Calculated properties

According to LDA, Ru2BC3 (Fmm2) (remark: doubtful: the cell and its end members may not have kept one structure) has a mixing enthalpy with respect to Pmmn RuB2 and Pmmn RuC2 of 79.38 meV atom⁻¹.